Simulation summary

Compound; Space group; System; Functional; Remark; Result
RuPdNi2B2; No. 42; ε_biax = -2.4% in the (010) plane; PBEsol+DMFT; -; "largest long-lived d-shell local moment in the paramagnetic state 0.110 Bohr magnetons; largest equal-time local magnetic moment of any d shell 1.526 Bohr magnetons; quasiparticle mass enhancement 1/Z 1.297"
Mn2Cu3; No. 139; same cell size and shape as Mn2Au3; PBEsol+DMFT; -; "largest long-lived d-shell local moment in the paramagnetic state 3.938 Bohr magnetons; largest equal-time local magnetic moment of any d shell 4.005 Bohr magnetons"
Cr2GaC MAX phase; P63/mmc; -; PBEsol+DMFT; -; "largest long-lived d-shell local moment in the paramagnetic state 0.371 Bohr magnetons; largest equal-time local magnetic moment of any d shell 1.947 Bohr magnetons; quasiparticle mass enhancement 1/Z 1.350"
VW3S7Te; P3m1; -; PBEsol+DMFT; -; "largest long-lived d-shell local moment in the paramagnetic state 0.519 Bohr magnetons; largest equal-time local magnetic moment of any d shell 1.825 Bohr magnetons; quasiparticle mass enhancement 1/Z 1.468"
Mg2ScNi9; No. 166; ε_biax = +2% in the (0001) plane; PBEsol+DMFT; -; "largest long-lived d-shell local moment in the paramagnetic state 0.176 Bohr magnetons; largest equal-time local magnetic moment of any d shell 1.002 Bohr magnetons; quasiparticle mass enhancement 1/Z 1.785"
Mg6MnAs2; P-62c; -; PBEsol+DMFT; not the ground state; "largest long-lived d-shell local moment in the paramagnetic state 3.363 Bohr magnetons; largest equal-time local magnetic moment of any d shell 3.474 Bohr magnetons"
Hf2CoSi2; No. 12; -; PBEsol+DMFT; -; "largest long-lived d-shell local moment in the paramagnetic state 0.197 Bohr magnetons; largest equal-time local magnetic moment of any d shell 1.380 Bohr magnetons; quasiparticle mass enhancement 1/Z 1.188"
HNiO2; Pmn21; -; PBEsol+DMFT; -; "largest long-lived d-shell local moment in the paramagnetic state 0.777 Bohr magnetons; largest equal-time local magnetic moment of any d shell 1.392 Bohr magnetons; quasiparticle mass enhancement 1/Z 2.793"
Ta2W3Mo2; No. 166; ε_biax = +1% in the (0001) plane; PBEsol+DMFT; -; "largest long-lived d-shell local moment in the paramagnetic state 0.063 Bohr magnetons; largest equal-time local magnetic moment of any d shell 1.714 Bohr magnetons; quasiparticle mass enhancement 1/Z 1.023"
MnFe3Co3; No. 42; -1.2% uniaxial strain parallel to [010]; PBEsol+DMFT; -; "largest long-lived d-shell local moment in the paramagnetic state 2.758 Bohr magnetons; largest equal-time local magnetic moment of any d shell 3.168 Bohr magnetons"
FeCoIn; No. 194; -; PBEsol+DMFT; -; "largest long-lived d-shell local moment in the paramagnetic state 2.362 Bohr magnetons; largest equal-time local magnetic moment of any d shell 2.618 Bohr magnetons"
MnPd4Au; P-1; -; PBEsol+DMFT; -; "largest long-lived d-shell local moment in the paramagnetic state 4.089 Bohr magnetons; largest equal-time local magnetic moment of any d shell 4.167 Bohr magnetons"
YFeB; No. 129; at a pressure of 4 GPa; PBEsol+DMFT; -; "largest long-lived d-shell local moment in the paramagnetic state 0.465 Bohr magnetons; largest equal-time local magnetic moment of any d shell 1.773 Bohr magnetons; quasiparticle mass enhancement 1/Z 1.354"
VNiAs; No. 62; +1% uniaxial strain parallel to [100]; PBEsol+DMFT; -; "largest long-lived d-shell local moment in the paramagnetic state 0.319 Bohr magnetons; largest equal-time local magnetic moment of any d shell 1.951 Bohr magnetons; quasiparticle mass enhancement 1/Z 1.375"
Mo3VS2Se6; No. 156; same cell size and shape as Hf3VS2Se6; PBEsol+DMFT; -; "largest long-lived d-shell local moment in the paramagnetic state 1.314 Bohr magnetons; largest equal-time local magnetic moment of any d shell 2.087 Bohr magnetons; quasiparticle mass enhancement 1/Z 2.064"
CuP2MoSe6; No. 15; -; PBEsol+DMFT; -; "largest long-lived d-shell local moment in the paramagnetic state 2.699 Bohr magnetons; largest equal-time local magnetic moment of any d shell 2.971 Bohr magnetons"
Ru4IrCo; No. 156; under uniaxial strain of -2.4% in the [11-20] direction, other dimensions fixed; PBEsol+DMFT; -; "largest long-lived d-shell local moment in the paramagnetic state 0.508 Bohr magnetons; largest equal-time local magnetic moment of any d shell 1.572 Bohr magnetons; quasiparticle mass enhancement 1/Z 1.434"
TiCrP; P-62m; +2.4% biaxial strain in the (0001) plane, other dimensions held; PBEsol+DMFT; -; "largest long-lived d-shell local moment in the paramagnetic state 0.309 Bohr magnetons; largest equal-time local magnetic moment of any d shell 1.959 Bohr magnetons; quasiparticle mass enhancement 1/Z 1.313"
PtTiGeSi; No. 99; -; PBEsol+DMFT; -; "largest long-lived d-shell local moment in the paramagnetic state 0.182 Bohr magnetons; largest equal-time local magnetic moment of any d shell 1.634 Bohr magnetons; quasiparticle mass enhancement 1/Z 1.113"
FeIr4; No. 12; ε_biax = -3% in the (001) plane, all other strains zero; PBEsol+DMFT; -; "largest long-lived d-shell local moment in the paramagnetic state 0.810 Bohr magnetons; largest equal-time local magnetic moment of any d shell 1.989 Bohr magnetons; quasiparticle mass enhancement 1/Z 1.429"
Co3Ga; No. 221; -; PBEsol+DMFT; -; "largest long-lived d-shell local moment in the paramagnetic state 0.700 Bohr magnetons; largest equal-time local magnetic moment of any d shell 1.548 Bohr magnetons; quasiparticle mass enhancement 1/Z 2.279"
Nb5Au3; No. 123; -; PBEsol+DMFT; -; "largest long-lived d-shell local moment in the paramagnetic state 0.124 Bohr magnetons; largest equal-time local magnetic moment of any d shell 1.753 Bohr magnetons; quasiparticle mass enhancement 1/Z 1.105"
ordered Ti0.25Zr0.75Se1.5Te0.5; No. 156; at a pressure of 4.5 GPa; PBEsol+DMFT; -; "largest long-lived d-shell local moment in the paramagnetic state 0.084 Bohr magnetons; largest equal-time local magnetic moment of any d shell 1.516 Bohr magnetons; quasiparticle mass enhancement 1/Z 1.062"
CuZnF5; No. 12; same cell size and shape as CuHgF5; PBEsol+DMFT; -; "largest long-lived d-shell local moment in the paramagnetic state 1.844 Bohr magnetons; largest equal-time local magnetic moment of any d shell 1.882 Bohr magnetons"